Computed values

crystal  space group  functional  remark  B/G  longitudinal elastic wave velocity (v_l) [km s⁻¹]  S-wave velocity V_S [km s⁻¹]  v_m [km s⁻¹]  Debye temperature θ_D [K]  κ_ph,min [W/m·K]
La2Rh4Sn3Sb  P-4m2  r2SCAN meta-GGA  metallic, and in good metals electrons carry most of the heat  3.69  4.29  1.92  2.16  230  0.58
SrMg2Ga2  I4/mmm  r2SCAN meta-GGA  metallic, and in good metals electrons carry most of the heat  1.43  4.77  2.87  3.17  327  0.70
La2RuZn4  P4/nmm  r2SCAN meta-GGA  metallic, and in good metals electrons carry most of the heat  2.18  4.23  2.25  2.52  277  0.66
SrLa3In2  Pmm2  r2SCAN meta-GGA  metallic, and in good metals electrons carry most of the heat  1.81  3.34  1.88  2.10  193  0.38